Computed values

Within r²SCAN, TmY2N3 [P-3m1] (remark: 4f levels left out) is found to have an energy above the convex hull of 5 meV/atom and a volumetric mass density of 7.51 g/cm3.
Within r²SCAN, Au2IrLa8C [P-1] is found to have a La 5d projected DOS at the Fermi level (states/eV per La atom) of 0.96, a La 4f projected DOS at the Fermi level (states/eV per La atom) of 0.093, an Ir 5d projected DOS at the Fermi level (states/eV per Ir atom) of 0.21, an Au 5d projected DOS at the Fermi level (states/eV per Au atom) of 0.059 and a C 2p projected DOS at the Fermi level (states/eV per C atom) of 0.18.
Ga2PtY8 [C2/m] was studied in r²SCAN, where its second-order elastic constant C44 equals 43.0 GPa, its second-order elastic constant C55 equals 17.9 GPa, its second-order elastic constant C66 equals 40.0 GPa, its second-order elastic constant C15 equals 4.1 GPa, its second-order elastic constant C25 equals -2.8 GPa and its second-order elastic constant C35 equals -7.0 GPa.
Within r2SCAN + spin-orbit coupling, C14H10BrF3O4 [P-1] is found to have a spin splitting ΔE_VB of 0.00 meV, an α (VB spin splitting) of 0.00 eV Å, a CB spin splitting of 0.00 meV and a conduction-band spin-splitting coefficient α of 0.00 eV Å.